Simulation summary

ZnCd5Se3TeS2 (space group Pm) was studied in M06-SX (remark: doubtful: it includes the strain energy of another functional's geometry), where its mixing enthalpy with respect to Pm ZnCd5Se3Te3 and Pm ZnCd5Se3S3 equals 10.27 meV/atom.